Calculated properties

We ran DFT-r2SCAN on Si vacancy in Ti5Si3 (P63/mcm) (remark: this method missed its lab check on diffusion in compounds; a lower path may exist; uses lower magnetic states in which it wasn't relaxed) and found that its migration barrier (in the basal plane) is 4.19 eV and its activation energy of diffusion, formation plus migration (in the basal plane, stoichiometric crystal at 300 °C) is 6.33 eV.
We ran ωB97M-V//ωB97X-D3(BJ) on I-atom loss on electron ionization of gaseous SiFBrI (products: SiFBr⁺ + I + 2 e⁻) (remark: not checked against measurements) and found that its thermochemical threshold energy at 0 K is 10.98 eV.
We ran DD-RSH-CAM on Ag_In in ordered In0.125Al0.875N (Cm, #8) (alloy with an ordered atomic arrangement) and found that its distance from the Ag atom to its nearest neighbour, N (charge +1) is 2.14 Å, its displacement of the Ag atom from the lattice site (charge +1) is 0.01 Å, its distance from the Ag atom to its nearest neighbour, N (charge 0) is 2.13 Å, its displacement of the Ag atom from the lattice site (charge 0) is 0.07 Å, its distance from the Ag atom to its nearest neighbour, N (charge -1) is 2.14 Å and its displacement of the Ag atom from the lattice site (charge -1) is 0.06 Å.
We ran scalar-relativistic Hartree-Fock on an isolated pair of neutral Ag and Cd atoms (lowest electronic state found, head-on collision, by centre-of-mass energy) (remark: not checked against measurements) and found that its distance of closest approach (at 1 eV) is 2.297 Å, its distance of closest approach (at 3 eV) is 2.061 Å, its distance of closest approach (at 10 eV) is 1.782 Å, its distance of closest approach (at 30 eV) is 1.522 Å, its distance of closest approach (at 100 eV) is 1.231 Å and its distance of closest approach (at 300 eV) is 0.964 Å.
When gaseous SbS (name: antimony monosulfide) is calculated with B2GP-PLYP-D3(BJ)//ωB97X-D3(BJ) (remark: not checked against measurements; spin-contaminated), the anion vertical detachment energy is 1.88 eV.
When V_Ga in zinc-blende GaP (charge -1, spin 1, about C3v symmetry, nucleus: P with 3 Ga at 2.34 to 2.36 Å, with the most spin, mean of 3 alike) is calculated with PBEsol on HSE06 geometries, the net spin on the atom (in its Voronoi cell) is 0.356 electrons.
When the reaction Ru(dmbd)(CO)2* + H2 → Ru(dmbd)(CO)(H2)* + CO (with the co-reactant's H-H bond parted) on amorphous Si3N4 with 4.3 NH2 and 4.3 NH per nm², carrying the product of Ru(dmbd)(CO)3 → Ru(dmbd)(CO)2* + CO (1.16 nm² periodic slab model) is calculated with rev-vdW-DF2//r2SCAN+rVV10 (remark: not checked against measurements; its edge-sharing tetrahedra may be unusually reactive; one patch of a glass that a learned potential made; the ligand could probably leave far faster unaided; the slab has a lower form), the activation barrier (from the adsorbed state) is 2.02 eV and the transition-state energy (relative to the separated reactants) is 1.94 eV.
When dissociative electron capture by gaseous ReOF4 to give ReF4⁻ and atomic oxygen is calculated with PBE0-D3(BJ)//ωB97X-D3(BJ) (remark: not checked against measurements; a ground state's spin is unsure), the thermochemical threshold energy at 0 K is 3.22 eV.
When Ti substituting for Zn near the a-Al2O3/a-InGaZn4O7 interface (a-InGaZn4O7 side of interface 1, d = 2.3 Å) is calculated with TASK (remark: one site in one model; shallow levels aren't counted), the stable charge across the gap of amorphous InGaZn4O7 is 2 e.
We ran rev-vdW-DF2//r2SCAN+rVV10 on the etch reaction NiCl2(s) + HNMe2(g) → NiCl(NMe2)(g) + HCl(g) of bulk NiCl2 (R-3m) (remark: only r2SCAN+rVV10 has a lab check's verdict) and found that its overall reaction energy per atom removed is 2.58 eV.
We ran scalar-relativistic LDA on an isolated neutral B–Ga atom pair (state: lowest found, energy reference: free atoms) (remark: not checked against measurements) and found that its interaction energy (0.8 Å apart) is 65.60 eV, its interaction energy (0.9 Å apart) is 41.64 eV, its interaction energy (1 Å apart) is 26.81 eV, its interaction energy (1.1 Å apart) is 17.12 eV, its interaction energy (1.2 Å apart) is 10.25 eV and its interaction energy (1.3 Å apart) is 5.527 eV.
We ran PBE0-D3(BJ)//ωB97X-D3(BJ) on the gas-phase dissociative ionization e⁻ + Ni(MeCp)F → Ni(MeCp)⁺ + F + 2 e⁻ (remark: not checked against measurements; a ground state's spin is unsure) and found that its thermochemical threshold energy at 0 K is 11.77 eV.